First-principles data

tetragonal ordered Sn$_{1.5}$Ge$_{0.5}$C (space group I$\bar{4}$m2), +1% [110] uniaxial strain / PBE (remark: doubtful) / average DOS within approximately ±0.2 eV of the Fermi level: 0.087 states/eV per atom
trigonal CdZnSeTe (space group P3m1) / PBEsol / polycrystalline shear modulus in the Voigt-Reuss-Hill approximation: 18.69 GPa / Hill-averaged Young's modulus: 49.98 GPa / single-crystal elastic constant C11: 77.68 GPa / single-crystal elastic constant C12: 40.32 GPa / single-crystal elastic constant C13: 32.81 GPa
tetragonal FeSrCO$_{2}$ (space group P4/mmm), antiferromagnetic order between adjacent (001) planes / PBE / average DOS within approximately ±0.4 eV of the Fermi level: 0.509 states/eV per atom / highest spin magnetic moment among all atomic sites: 1.647 μ_B / ΔE relative to the FM-initialized calculation: 92.93 meV per Fe atom
orthorhombic germanium difluoride (space group P2$_{1}$2$_{1}$2$_{1}$) / HSE06@PBE / calculated bandgap energy: 5.17 eV